Calculated properties

## Au₈CuSn₂ (space group C2/m, No. 12)
WC results
calculated band gap: 0.00 eV

## CuK₂O₂, film, in (110) orientation,, about 11 Å thick (on the ordered crystal's own axes), with Hg for the outermost Cu
GGA-PBEsol results
calculated band gap: 0.00 eV

## MoRh4 (space group I4/m), (110) surface, 12.8 Å film
HSE results
calculated band gap: 0.00 eV

## rhombohedral gallium(III) fluoride, (101̄0) surface plane, 7.2 Å film
r²SCAN results
calculated band gap: 5.09 eV
experimental value: bulk GaF3 (rhombohedral, R-3c): band gap 9.6 eV

## CaGe₆Mn₄ (space group I4̄2m, No. 121), (0 0 1) surface plane, 4.4 Å film
HSEsol results
calculated band gap: 0.00 eV

## NaP (sodium monophosphide), film, in (001) orientation,, about 10 Å thick, with K for the outermost Na
vdW-DF results
remark: doubtful: the pseudopotential, basis or grid may have caused an error
calculated band gap: 1.11 eV

## C₅Zr₆ (space group C2/m, No. 12), (1 1 0) surface plane, 14.2 Å film
HSE results
calculated band gap: 0.00 eV

## Rb2Cu2HfTe4 (space group C2/m), (110) surface, 11.9 Å film
HSE results
calculated band gap: 1.26 eV

## CdHg₃Se₄ (space group P4̄3m, No. 215)
HSE results
calculated band gap: 0.25 eV

## AlSiY (space group I4₁md, No. 109)
HSE results
calculated band gap: 0.00 eV

## Ni₃Si (trinickel silicide) (space group Pm3̄m, No. 221), (3 1 1) surface plane, 5.2 Å film
HSE results
calculated band gap: 0.00 eV
experimental value: bulk Ni3Si (Pm-3m): band gap 0 eV (metallic, no gap)

## Bi₂Ca₅O₂ (space group P4/mmm, No. 123)
GGA-PBEsol results
calculated band gap: 0.59 eV